Computed values

Task: estimate the r2SCAN+U+rVV10 result for CoCs$_4$Cl$_6$ [Cc].
Answer: electrons per atom (filled shells, Cs 5p) 6.0, band centre from the valence band top (filled shells, Cs 5p) -6.36 eV, electrons per atom (filled shells, Co 3d) 7.2, band centre from the valence band top (filled shells, Co 3d) -2.80 eV, electrons per atom (filled shells, Cl 3p) 5.7 and band centre from the valence band top (filled shells, Cl 3p) -1.15 eV

Task: estimate the DFT (r2SCAN) result for Ca8AgAl2 [Immm].
Answer: electrons per atom (filled shells, Ag 4d) 9.9, band centre from the Fermi level (filled shells, Ag 4d) -4.57 eV, electrons per atom (filled shells, Al 3p) 3.8 and band centre from the Fermi level (filled shells, Al 3p) -1.11 eV